DFT results

PBEsol gives orthorhombic Ag3 Zn2 Zr3 in Pmm2 a V/N of 18.0 Å3/atom. LDA predicts that rhombohedral C4 Ge1 Sn5 in R3m has a heat of formation of 1.06 eV atom⁻¹.